[harmonic transition-state theory on r²SCAN+rVV10//rev-vdW-DF2] BCl3(a) → BCl2(a) + Cl(a) on the Ru(0001) facet (remark: the same calculation in rev-vdW-DF2 missed its lab check on barriers): log₁₀ of the forward rate constant kf (s⁻¹) at 200 °C = 12.4, log₁₀ of the forward rate constant kf (s⁻¹) at 300 °C = 12.5, log₁₀ of the forward rate constant kf (s⁻¹) at 400 °C = 12.5, log10 of the reverse rate constant in s⁻¹ at 300 °C, per site at unit coverages = 3.6, log10 of the reactive sticking probability at 300 °C = 0.0
[harmonic transition-state theory on RPBE//rev-vdW-DF2] reaction Ni(CH3NC(CH3)NCH2)* → Ni* + CH3NC(CH3)NCH2* on Ni-terminated δ-Ni2Si(100) (axes b < a < c): log₁₀ of the forward rate constant kf (s⁻¹) at 200 °C = 10.6, log₁₀ of the forward rate constant kf (s⁻¹) at 300 °C = 11.0, log₁₀ of the forward rate constant kf (s⁻¹) at 400 °C = 11.3, log10 of the reverse rate constant in s⁻¹ at 300 °C, per site at unit coverages = 9.9
[harmonic transition-state theory on optB88-vdW//rev-vdW-DF2] the reaction cyclo[CH(O)CHCHCHCHCH]* → C6H6* + O* on Rh(211) (remark: the same calculation in rev-vdW-DF2 missed its lab check on barriers): log₁₀ of the forward rate constant kf (s⁻¹) at 200 °C = 6.9, log₁₀ of the forward rate constant kf (s⁻¹) at 300 °C = 8.0, log₁₀ of the forward rate constant kf (s⁻¹) at 400 °C = 8.8, log10 of the reverse rate constant in s⁻¹ at 300 °C, per site at unit coverages = -2.7
[harmonic transition-state theory on RPBE//rev-vdW-DF2] conversion of the ring species cyclo[CH2CH2CH2CH2CH2CH2CHCH]* to cyclo[CH2CH2CH2CHCH2CH2CHCH]* with release of H* onto Al/Ir-terminated IrAl(110): log₁₀ of the forward rate constant kf (s⁻¹) at 200 °C = -4.2, log₁₀ of the forward rate constant kf (s⁻¹) at 300 °C = -1.3, log₁₀ of the forward rate constant kf (s⁻¹) at 400 °C = 0.8, log10 of the reverse rate constant in s⁻¹ at 300 °C, per site at unit coverages = 5.7, log10 of the reactive sticking probability at 300 °C = -16.7
[harmonic transition-state theory on RPBE//rev-vdW-DF2] reaction Ti(N(CH3)2)2(C2H5)Cl* → Ti(N(CH3)2)2(C2H4)Cl* + H* on Al-terminated Al3Ti(110) (remark: further bonds break past the saddle): log₁₀ of the forward rate constant kf (s⁻¹) at 200 °C = 8.0, log₁₀ of the forward rate constant kf (s⁻¹) at 300 °C = 8.8, log₁₀ of the forward rate constant kf (s⁻¹) at 400 °C = 9.4, log10 of the reverse rate constant in s⁻¹ at 300 °C, per site at unit coverages = 12.5
[harmonic transition-state theory on rev-vdW-DF2] surface reaction Al(CH3CH(CH2)CH3)Br(ads) → Al(CH3CH(CH2)CH3)(ads) + Br(ads) on Al3Sc(111) with Al/Sc termination (remark: this method missed its lab check on barriers): log₁₀ of the forward rate constant kf (s⁻¹) at 200 °C = 11.4, log₁₀ of the forward rate constant kf (s⁻¹) at 300 °C = 11.6, log₁₀ of the forward rate constant kf (s⁻¹) at 400 °C = 11.7, log10 of the reverse rate constant in s⁻¹ at 300 °C, per site at unit coverages = 11.2
[harmonic transition-state theory on optB88-vdW//rev-vdW-DF2] SiHBr3(a) → SiBr3(a) + H(a) on the Mo(110) facet (remark: the same calculation in rev-vdW-DF2 missed its lab check on barriers; it probably has a faster way to split; the saddle is mainly another motion than the bond's breaking; further bonds break past the saddle): log₁₀ of the forward rate constant kf (s⁻¹) at 200 °C = 9.9, log₁₀ of the forward rate constant kf (s⁻¹) at 300 °C = 10.3, log₁₀ of the forward rate constant kf (s⁻¹) at 400 °C = 10.6, log10 of the reverse rate constant in s⁻¹ at 300 °C, per site at unit coverages = -1.8, log10 of the reactive sticking probability at 300 °C = 0.0
[harmonic transition-state theory on optB88-vdW//rev-vdW-DF2] splitting of molecularly adsorbed B2 into 2 B adatoms on Ni/Si-terminated NiSi(111) (remark: the same calculation in rev-vdW-DF2 missed its lab check on barriers; the saddle has no imaginary mode on a rigid slab; the barrier may be too low, as DFT didn't follow the whole path): log₁₀ of the forward rate constant kf (s⁻¹) at 200 °C = 6.6, log₁₀ of the forward rate constant kf (s⁻¹) at 300 °C = 7.7, log₁₀ of the forward rate constant kf (s⁻¹) at 400 °C = 8.4, log10 of the reverse rate constant in s⁻¹ at 300 °C, per site at unit coverages = 2.7
[harmonic transition-state theory on RPBE//rev-vdW-DF2] Langmuir–Hinshelwood step cyclo[CCCH2CH2CCHCH2CH](a) + O(a) → cyclo[CCCH2CHCCHCH2CH](a) + OH(a) over Ir(111) (remark: the barrier may be too low, as DFT didn't follow the whole path): log10 of the forward reaction rate per site in s⁻¹ at unit coverages and 200 °C = -2.3, log10 of the forward reaction rate per site in s⁻¹ at unit coverages and 300 °C = 0.4, log10 of the forward reaction rate per site in s⁻¹ at unit coverages and 400 °C = 2.3, log10 of the reverse rate constant in s⁻¹ at 300 °C, per site at unit coverages = 3.4
[harmonic transition-state theory on rev-vdW-DF2] Al(CH3)2Cl* + TiBr4* -> Al(CH3)2BrCl* + TiBr3* on γ-TiAl(110) with Al termination (remark: this method missed its lab check on barriers; the program warned about an electronic state; close to its periodic image, so may depend on the cell's size; only an estimate, as no saddle converged; further bonds break past the saddle): log10 of the forward reaction rate per site in s⁻¹ at unit coverages and 200 °C = 1.0, log10 of the forward reaction rate per site in s⁻¹ at unit coverages and 300 °C = 2.9, log10 of the forward reaction rate per site in s⁻¹ at unit coverages and 400 °C = 4.2, log10 of the reverse rate constant in s⁻¹ at 300 °C, per site at unit coverages = 4.8
[harmonic transition-state theory on optB88-vdW//rev-vdW-DF2] cyclo[CH(O)CHCHCHCH]* → C5H5* + O* on the Ni(111) surface (remark: the same calculation in rev-vdW-DF2 missed its lab check on barriers): log₁₀ of the forward rate constant kf (s⁻¹) at 200 °C = 9.2, log₁₀ of the forward rate constant kf (s⁻¹) at 300 °C = 10.0, log₁₀ of the forward rate constant kf (s⁻¹) at 400 °C = 10.5, log10 of the reverse rate constant in s⁻¹ at 300 °C, per site at unit coverages = -0.2
[harmonic transition-state theory on rev-vdW-DF2] the reaction HN(CH3)2* → N(CH3)2* + H* on Si-terminated HfSi(210) (axes b < c < a) (remark: this method missed its lab check on barriers): log₁₀ of the forward rate constant kf (s⁻¹) at 200 °C = 4.0, log₁₀ of the forward rate constant kf (s⁻¹) at 300 °C = 5.6, log₁₀ of the forward rate constant kf (s⁻¹) at 400 °C = 6.8, log10 of the reverse rate constant in s⁻¹ at 300 °C, per site at unit coverages = 7.1, log10 of the reactive sticking probability at 300 °C = 0.0
[harmonic transition-state theory on RPBE//rev-vdW-DF2] CH3C(O)CCCH2* dissociation to CH3CCCCH2* + O* over the Ru/Si-terminated CsCl-type RuSi(110) slab: log₁₀ of the forward rate constant kf (s⁻¹) at 200 °C = 0.8, log₁₀ of the forward rate constant kf (s⁻¹) at 300 °C = 3.0, log₁₀ of the forward rate constant kf (s⁻¹) at 400 °C = 4.5, log10 of the reverse rate constant in s⁻¹ at 300 °C, per site at unit coverages = 9.6
[harmonic transition-state theory on optB88-vdW//rev-vdW-DF2] SiF3N(CH3)2* dissociation to N(CH3)2* + SiF3* on CoSi2(111)-Si (remark: the same calculation in rev-vdW-DF2 missed its lab check on barriers; only an estimate, as no saddle converged): log₁₀ of the forward rate constant kf (s⁻¹) at 200 °C = -0.2, log₁₀ of the forward rate constant kf (s⁻¹) at 300 °C = 1.7, log₁₀ of the forward rate constant kf (s⁻¹) at 400 °C = 3.1, log10 of the reverse rate constant in s⁻¹ at 300 °C, per site at unit coverages = -2.0, log10 of the reactive sticking probability at 300 °C = -10.6
[harmonic transition-state theory on r²SCAN+rVV10//rev-vdW-DF2] the reaction CuI* + Al* → AlI* + Cu* on Al-terminated θ-CuAl2(001) (remark: the same calculation in rev-vdW-DF2 missed its lab check on barriers; the saddle is only one stage's, and another may be higher; a lower minimum lies just before the saddle; DFT didn't follow the whole path): log10 of the forward reaction rate per site in s⁻¹ at unit coverages and 200 °C = 8.9, log10 of the forward reaction rate per site in s⁻¹ at unit coverages and 300 °C = 9.7, log10 of the forward reaction rate per site in s⁻¹ at unit coverages and 400 °C = 10.1
[harmonic transition-state theory on RPBE//rev-vdW-DF2] MoONCl3* + H* → MoONCl2* + HCl* on the Mo/N-terminated β-Mo2N(001) surface (remark: the saddle is mainly another motion than the bond's breaking): log10 of the forward reaction rate per site in s⁻¹ at unit coverages and 200 °C = -8.1, log10 of the forward reaction rate per site in s⁻¹ at unit coverages and 300 °C = -4.1, log10 of the forward reaction rate per site in s⁻¹ at unit coverages and 400 °C = -1.4, log10 of the reverse rate constant in s⁻¹ at 300 °C, per site at unit coverages = -4.7
[harmonic transition-state theory on rev-vdW-DF2] the reaction Ti(N(CH3)2)3(Cp)* → Ti(N(CH3)2)2(Cp)* + N(CH3)2* on N/Ti-terminated TiN(100) (remark: this method missed its lab check on barriers): log₁₀ of the forward rate constant kf (s⁻¹) at 200 °C = -0.7, log₁₀ of the forward rate constant kf (s⁻¹) at 300 °C = 1.1, log₁₀ of the forward rate constant kf (s⁻¹) at 400 °C = 2.4, log10 of the reverse rate constant in s⁻¹ at 300 °C, per site at unit coverages = -11.1, log10 of the reactive sticking probability at 300 °C = -10.9
[harmonic transition-state theory on rev-vdW-DF2] step Ti(CH3)Cl3* + H* → TiCl3* + CH4* on the Si-terminated (111) facet of the C54 phase of TiSi2 (remark: this method missed its lab check on barriers): log10 of the forward reaction rate per site in s⁻¹ at unit coverages and 200 °C = 4.2, log10 of the forward reaction rate per site in s⁻¹ at unit coverages and 300 °C = 5.8, log10 of the forward reaction rate per site in s⁻¹ at unit coverages and 400 °C = 6.9, log10 of the reverse rate constant in s⁻¹ at 300 °C, per site at unit coverages = -1.4
[harmonic transition-state theory on r²SCAN+rVV10//rev-vdW-DF2] (Cp)* → CHCHCHCHCH* step on the Co(0001) surface (remark: the same calculation in rev-vdW-DF2 missed its lab check on barriers): log₁₀ of the forward rate constant kf (s⁻¹) at 200 °C = 3.3, log₁₀ of the forward rate constant kf (s⁻¹) at 300 °C = 4.9, log₁₀ of the forward rate constant kf (s⁻¹) at 400 °C = 6.0, base-10 logarithm of the reverse reaction rate constant in s⁻¹ at 300 °C = 6.0
[harmonic transition-state theory on r²SCAN+rVV10//rev-vdW-DF2] surface reaction Al(C2H5)2F_ads → Al(C2H5)2_ads + F_ads on NiAl(110), Al/Ni termination (remark: the same calculation in rev-vdW-DF2 missed its lab check on barriers): log₁₀ of the forward rate constant kf (s⁻¹) at 200 °C = 7.3, log₁₀ of the forward rate constant kf (s⁻¹) at 300 °C = 8.3, log₁₀ of the forward rate constant kf (s⁻¹) at 400 °C = 9.1, log10 of the reverse rate constant in s⁻¹ at 300 °C, per site at unit coverages = 12.7, log10 of the reactive sticking probability at 300 °C = 0.0
[harmonic transition-state theory on r²SCAN+rVV10//rev-vdW-DF2] reaction TaN* → Ta* + N* on N-terminated ε-TaN(10-11) (remark: the same calculation in rev-vdW-DF2 missed its lab check on barriers; the barrier may be far too high, as the path may not begin at the reactant's lowest pose): log₁₀ of the forward rate constant kf (s⁻¹) at 200 °C = -6.4, log₁₀ of the forward rate constant kf (s⁻¹) at 300 °C = -3.0, log₁₀ of the forward rate constant kf (s⁻¹) at 400 °C = -0.6, log10 of the reverse rate constant in s⁻¹ at 300 °C, per site at unit coverages = 8.9
[harmonic transition-state theory on RPBE//rev-vdW-DF2] splitting of Co(CH2CHCH2)(CO)3* into Co(CO)3* + CH2CHCH2* on the mixed aluminum/cobalt-terminated CoAl(110) surface (remark: the program warned about an electronic state; the reactant is unbound in this method, so this means little): log₁₀ of the forward rate constant kf (s⁻¹) at 200 °C = 6.9, log₁₀ of the forward rate constant kf (s⁻¹) at 300 °C = 8.1, log₁₀ of the forward rate constant kf (s⁻¹) at 400 °C = 9.0
[harmonic transition-state theory on RPBE//rev-vdW-DF2] breakup of surface-bound C2H4 into an adsorbed CH2CH fragment and one hydrogen adatom on the scandium/silicon-terminated (010) face of ScSi (c the shortest axis, b the longest): log₁₀ of the forward rate constant kf (s⁻¹) at 200 °C = 4.0, log₁₀ of the forward rate constant kf (s⁻¹) at 300 °C = 5.6, log₁₀ of the forward rate constant kf (s⁻¹) at 400 °C = 6.7, log10 of the reverse rate constant in s⁻¹ at 300 °C, per site at unit coverages = 5.4, log10 of the reactive sticking probability at 300 °C = -7.5
[harmonic transition-state theory on optB88-vdW//rev-vdW-DF2] CH3CH(CH3)NC(CH2)NCH(CH3)CH3* dissociation to CH3CH(CH3)NCCH2* + CH3CH(CH3)N* on NiSi2(111)-Si (remark: the same calculation in rev-vdW-DF2 missed its lab check on barriers): log₁₀ of the forward rate constant kf (s⁻¹) at 200 °C = 4.0, log₁₀ of the forward rate constant kf (s⁻¹) at 300 °C = 5.7, log₁₀ of the forward rate constant kf (s⁻¹) at 400 °C = 6.9, log10 of the reverse rate constant in s⁻¹ at 300 °C, per site at unit coverages = 8.6
[harmonic transition-state theory on optB88-vdW//rev-vdW-DF2] reaction of CoCl* with H* forming Co* and HCl* on Co/Si-terminated CoSi(100) (remark: the same calculation in rev-vdW-DF2 missed its lab check on barriers; the saddle is mainly another motion than the bond's breaking): log10 of the forward reaction rate per site in s⁻¹ at unit coverages and 200 °C = -4.9, log10 of the forward reaction rate per site in s⁻¹ at unit coverages and 300 °C = -1.5, log10 of the forward reaction rate per site in s⁻¹ at unit coverages and 400 °C = 0.9, log10 of the reverse rate constant in s⁻¹ at 300 °C, per site at unit coverages = 12.6
[harmonic transition-state theory on rev-vdW-DF2] breakdown of CH2C already adsorbed on Si-terminated Mo3Si(110) into CH2* and adsorbed C (remark: this method missed its lab check on barriers): log₁₀ of the forward rate constant kf (s⁻¹) at 200 °C = -4.7, log₁₀ of the forward rate constant kf (s⁻¹) at 300 °C = -1.6, log₁₀ of the forward rate constant kf (s⁻¹) at 400 °C = 0.6, log10 of the reverse rate constant in s⁻¹ at 300 °C, per site at unit coverages = 7.6
[harmonic transition-state theory on optB88-vdW//rev-vdW-DF2] CH3OH* dissociation to CH3* + OH* on Si-terminated MoSi2(112) (tetragonal phase) (remark: the same calculation in rev-vdW-DF2 missed its lab check on barriers): log₁₀ of the forward rate constant kf (s⁻¹) at 200 °C = 6.8, log₁₀ of the forward rate constant kf (s⁻¹) at 300 °C = 8.1, log₁₀ of the forward rate constant kf (s⁻¹) at 400 °C = 9.1, log10 of the reverse rate constant in s⁻¹ at 300 °C, per site at unit coverages = -12.4, log10 of the reactive sticking probability at 300 °C = -2.5
[harmonic transition-state theory on optB88-vdW//rev-vdW-DF2] surface reaction NO_ads → N_ads + O_ads on the Si termination of IrSi(011) (cell parameters b < a < c) (remark: the same calculation in rev-vdW-DF2 missed its lab check on barriers): log₁₀ of the forward rate constant kf (s⁻¹) at 200 °C = 8.8, log₁₀ of the forward rate constant kf (s⁻¹) at 300 °C = 9.6, log₁₀ of the forward rate constant kf (s⁻¹) at 400 °C = 10.2, log10 of the reverse rate constant in s⁻¹ at 300 °C, per site at unit coverages = 1.3
[harmonic transition-state theory on RPBE//rev-vdW-DF2] CH3N(CH)CH3(a) → CH3N(C)CH3(a) + H(a) on the W(110) facet: log₁₀ of the forward rate constant kf (s⁻¹) at 200 °C = 10.4, log₁₀ of the forward rate constant kf (s⁻¹) at 300 °C = 11.0, log₁₀ of the forward rate constant kf (s⁻¹) at 400 °C = 11.4, log10 of the reverse rate constant in s⁻¹ at 300 °C, per site at unit coverages = 4.4